Calculations on interstitial Cu in Al6CrV4SiO24 [P1] with DFT-r2SCAN yield a Cu binding energy (one added atom) of 0.11 eV, a relaxation volume Ω_rel of an interstitial copper atom of 3.3 Å3 and a difference in total cell magnetic moment (with minus without one interstitial Cu atom) of 1 μ_B.

Calculations on copper at an interstitial site in Ga₂Al₄CrV₄SiO₂₄ [P1, #1] with DFT-r2SCAN yield a Cu binding energy (one added atom) of -0.08 eV, a relaxation volume Ω_rel of an interstitial copper atom of 6.6 Å3 and a difference in total cell magnetic moment (with minus without one interstitial Cu atom) of 1 μ_B.

With r²SCAN+rVV10, we obtain for copper at an interstitial site in Cd₁₄SnSe₁₆ [Pma2, #28] (remark: may include the filling of a band) a Cu binding energy (one added atom) of -0.27 eV.

Calculations on interstitial Cu in Mg5Sc10Zr2Te21Se3 [P3m1] with r²SCAN+rVV10 (remark: in a cell of 41 atoms, may include the filling of a band) yield a Cu binding energy (one added atom) of -0.18 eV.

Calculations on copper at an interstitial site in Cd₁₄TiSe₁₆ [Pma2, #28] with r²SCAN+rVV10 (remark: may include the filling of a band) yield a Cu binding energy (one added atom) of -0.18 eV.

With r²SCAN+rVV10, we obtain for copper at an interstitial site in Cd₃₀TiSe₃₂ [P4̄3m, #215] (remark: may include the filling of a band) a Cu binding energy (one added atom) of 0.64 eV.

With r²SCAN+rVV10, we obtain for copper at an interstitial site in MgHfSe₃ [R3̄, #148] (remark: may include the filling of a band) a Cu binding energy (one added atom) of -1.17 eV.

With DFT-r2SCAN, we obtain for copper at an interstitial site in GaAl₂CrVSiO₁₂ [P1̄, #2] (remark: may include the filling of a band) a Cu binding energy (one added atom) of 0.12 eV.

Calculations on copper at an interstitial site in Cd₂GeTe₄ [I4̄, #82] with r²SCAN+rVV10 yield a Cu binding energy (one added atom) of -0.53 eV, a relaxation volume Ω_rel of an interstitial copper atom of 19.1 Å3 and a difference in total cell magnetic moment (with minus without one interstitial Cu atom) of 0.00 μ_B.

Calculations on copper at an interstitial site in AlCrVO₇ [P1̄, #2] with DFT-r2SCAN yield a Cu binding energy (one added atom) of -0.23 eV, a relaxation volume Ω_rel of an interstitial copper atom of -0.2 Å3 and a difference in total cell magnetic moment (with minus without one interstitial Cu atom) of 1 μ_B.

With DFT-r2SCAN, we obtain for copper at an interstitial site in magnesium sulfide [P4, #75] a Cu binding energy (one added atom) of -0.72 eV and a relaxation volume Ω_rel of an interstitial copper atom of -6.0 Å3.

With r²SCAN+rVV10, we obtain for copper at an interstitial site in HgZn₂Te₃ [Cc, #9] (remark: may include the filling of a band) a Cu binding energy (one added atom) of -1.93 eV.

Calculations on copper at an interstitial site in zinc germanate [R3̄, #148] with DFT-r2SCAN (remark: may include the filling of a band) yield a Cu binding energy (one added atom) of -2.57 eV.

Calculations on copper at an interstitial site in Mo₇TeO₂₄ [P1, #1] with DFT-r2SCAN (remark: with one Te atom pushed out of its site) yield a Cu binding energy (one added atom) of 0.23 eV and a relaxation volume Ω_rel of an interstitial copper atom of 43.6 Å3.